Task: estimate the DFT-LDA result for wurtzite ZnO doped with 50% Ca on the cation sites (fully relaxed, single Zn24Ca24O48 SQS) (remark: not checked against measurements).
Answer: longitudinal acoustic velocity along c (open circuit) 5.92 km s⁻¹

Q: What does harmonic transition-state theory on RPBE//rev-vdW-DF2 give for the reaction CH3CH2OH* → CH3CH2O* + H* on Ir(111) precovered with 1.9 (Cp) per nm² (1.61 nm² cell) (remark: the layer has a lower arrangement that the search missed)?
A: The log10 of the reverse rate constant in s⁻¹ at 300 °C, per site at unit coverages is 8.6.

Task: estimate the r2SCAN molecular dynamics result for one impact of a neutral 25 eV He atom on Br-terminated Si(100)-(2×1) (one Br per dimer atom) (incidence normal to the surface, impact site 0.1 Å from the uppermost Si atom, passing 0.77 Å from Br sitting 2.1 Å above the top and 0.10 Å from Si sitting at the top, target at 0 K) (remark: the slab is thin for this impact; one trajectory, not a mean).
Answer: end-of-run kinetic energy of the non-escaping atoms at t = 166 fs 2.65 eV, end-of-run PE gain (after 166 fs) 4.54 eV and E_diss (damping into the surrounding solid, end of the 166 fs run) 0.73 eV

Task: estimate the r2SCAN on r2SCAN+rVV10 geometries result for intact adsorbed (benzene)(1,3-cyclohexadiene)ruthenium on hydroxylated α-Al2O3(0001) surface with 15.3 bridging OH groups per nm² (surface coverage 0.73 nm⁻²).
Answer: adsorbate-induced vacuum level shift relative to the adsorbate-free surface 0.15 eV

Q: What does DFT-LDA give for rutile-phase TiO2 doped substitutionally with 1 In in place of Ti and interstitially with 1 Li per 16 formula units (lowest-energy arrangement identified, zero stress, space group P1, ideal rutile cell setting with a ≤ b) (remark: the same calculation in r2SCAN+rVV10 missed its lab check; the rutile cell can't hold a distortion that may lower it; undoped rutile TiO2 comes out much too soft)?
A: The ω_soft (E ∥ a) is 165 1/cm, the b-axis soft-mode frequency is 67 1/cm, the ω_soft (E ∥ c) is 101 1/cm, the soft-mode dielectric strength normalised to the sum over all polar phonons (E ∥ a) is 0.20, the fraction of the b-axis ionic permittivity due to the soft mode is 0.15 and the soft-mode fraction of the ionic dielectric constant along c is 0.12.

Task: estimate the r2SCAN meta-GGA result for a free-standing 0.76 nm thick (111) film of cobalt monosilicide (#198) (N-covered top face (3 atoms per nm², ordered), Co termination cut 0.71 Å above the next Si layer, opposite face unlike it, 12 atomic planes) (remark: not checked against measurements; magnetic here, unlike the bulk, perhaps spuriously).
Answer: adsorption energy per N atom relative to ½ N2 (negative = bound, no ZPE) -0.54 eV

Task: estimate the optB88-vdW//rev-vdW-DF2 result for the reaction ScCp2Cl* → ScCp2* + Cl* on Al/Sc-terminated Al3Sc(111) precovered with 2.5 (Cp) per nm² (surface cell area 2.03 nm²) (remark: the same calculation in rev-vdW-DF2 missed its lab check on clean surfaces' barriers; the surface itself rearranges).
Answer: ΔΔE_TS (covered − clean, each vs. gas phase) 0.80 eV

Task: estimate the LAK on r2SCAN geometries result for an O atom (bonded to 1 Ga and 3 Zn; 3.04 Å from the defect) at an O vacancy with one H 2.5 Å away (charge -1; as H on metal; the missing O was bonded to 1 Ga and 2 Zn; the metals nearest to the vacant site are Zn at 1.3 Å, Ga at 1.7 Å, Ga at 2.8 Å, Zn at 2.9 Å and Zn at 3.4 Å) in amorphous In-Ga-Zn oxide (In:Ga:Zn = 1:3:6) (remark: such values missed their lab check; a learned potential made the glass; metals trap two of the electrons, and in HSE06 such forms are almost never as stable as charge +1; the sign means little, as η is near 1).
Answer: ¹⁷O quadrupole coupling C_Q (eQV_zz/h) 2.74 MHz

Q: What does r2SCAN meta-GGA give for an O atom (bonded to 3 In and 1 Zn; 3.01 Å from the defect) at interstitial H (charge -1; as a hydroxyl; nearest metals Zn at 2.4 Å, In at 2.5 Å, In at 2.5 Å, Ga at 2.7 Å and Ga at 2.7 Å) in amorphous In-Ga-Zn oxide (In:Ga:Zn = 2:3:1) (remark: such values missed their lab check; a learned potential made the glass; metals trap two of the electrons, and in HSE06 such forms are almost never as stable as charge +1)?
A: The ¹⁷O quadrupole coupling C_Q (eQV_zz/h) is -3.42 MHz and the electric-field-gradient (EFG) asymmetry η is 0.38.

Task: estimate the PBEsol on r2SCAN+rVV10 geometries result for a shorted capacitor of polar (Pca21) Hf0.5Zr0.5O2 (111) between Pt(111) electrodes (6 cation planes thick, ordered alloy, fcc Pt strained to fit the film, abrupt single-domain model, polarization counted from cubic fluorite, with 1/2 O removed for each outermost cation at its top interface) (remark: not checked against measurements; an electrode reconstructed).
Answer: ΔΦ_Bn (mean of top and bottom interfaces, up minus down polarization) 0.06 eV and [E(P↑) − E(P↓)]/A 0.06 J m-2

Q: What does r2SCAN meta-GGA give for an As atom occupying a Zn lattice site in zinc monoselenide (q = +1)?
A: The onsite force constant Φ_ii of the arsenic atom along any direction is 7.3 eV/Å².

Task: estimate the transition-state theory on RPBE//r2SCAN+rVV10 result for the etch step Cl2(g) → Cl (on a further Ge) + Cl (on the site's own Ge and its neighbour Ge), with the surface's Ge-Ge and Ge-Ge parted (the first reaction of Cl2 near the Ge-Ge back bond of (*Ge)(*GeH)2GeCl) on Ge(110) with one H bonded to every outermost Ge atom (1.36 nm² surface cell) (remark: r2SCAN+rVV10 missed its lab check on barriers; another bond may react more easily).
Answer: log10 of the reaction rate per free site (s⁻¹) from the gas at 1 Torr and 25 °C -10.2, log10 of the reaction rate per free site (s⁻¹) from the gas at 1 Torr and 250 °C -4.6 and log10 of the reaction rate per free site (s⁻¹) from the gas at 1 Torr and 600 °C -1.5

Q: What does RPBE give for indium monoarsenide (#216) ([111] tensile test under a steady hydrostatic tensile preload of 2 GPa, otherwise free to deform, stress and strain zeroed after preloading)?
A: The true stress σ at a tensile strain of 12.5% is 5.05 GPa, the true stress σ at a tensile strain of 13.8% is 4.90 GPa and the true stress σ at a tensile strain of 15% is 4.61 GPa.

Q: What does r2SCAN molecular dynamics give for the recoil ejection of HfF from the surface of reconstructed a-HfO2 surface with F (single trajectory, E_recoil = 26.12 eV, HfF with its bridging ligands kicked collectively along the outward normal, 4 Hf–O + 2 Hf–F + 1 F–Hf bonds to the surface, Hf depth 3.49 Å below the top atom, cell area 1.19 nm², 0 K, leaving fragment = kicked atoms + ligands still attached − any lost) (remark: a learned potential made the glass)?
A: The upward displacement of the departing fragment at t = 10.21 fs is 0.51 Å, the upward displacement of the departing fragment at t = 21.59 fs is 1.03 Å, the upward displacement of the departing fragment at t = 33.96 fs is 1.54 Å, the upward displacement of the departing fragment at t = 47.51 fs is 2.04 Å, the upward displacement of the departing fragment at t = 60.82 fs is 2.51 Å and the upward displacement of the departing fragment at t = 77.79 fs is 3.02 Å.

Task: estimate the HSE06 band edges on the r2SCAN+rVV10 line-up result for a shorted capacitor of wurtzite Al0.67Sc0.33N (0001) between Mo(110) electrodes (8 cation planes thick, ordered alloy with zigzag chains of the rarer cation, bcc Mo strained to fit the film, single domain, with Y in place of all the outermost cations at its top interface, polarized toward the top interface) (remark: this method missed its lab check; an interface reacted).
Answer: electron Schottky barrier height with polarization pointing away from the interface 1.38 eV, electron Schottky barrier height with polarization pointing toward the interface 2.11 eV, hole barrier height for polarization directed away from the interface 2.91 eV and hole barrier height for polarization directed toward the interface 2.18 eV

Task: estimate the r2SCAN+rVV10 result for the reaction O-TaCl4* + H2O → O-TaCl3(OH)* + HCl (co-reactant's ligand exchange; following O-H* + TaCl5 → O-TaCl4* + HCl; the grafted Ta is bonded to one O of the surface; one surface proton has also moved) on amorphous Ta2O5 with 4.7 OH per nm² (1.27 nm² cell) (remark: one patch of a glass that a learned potential made; the reference surface relaxed to a lower form).
Answer: top of the slab's occupied states referenced to vacuum before the step -7.70 eV, energy of the slab's lowest unoccupied state relative to the vacuum level before reaction -4.27 eV, vacuum-aligned highest occupied eigenvalue of the slab in the final state without any gas-phase product -7.17 eV and E_LUMO − E_vac of the slab after reaction, with any gaseous byproduct removed -3.47 eV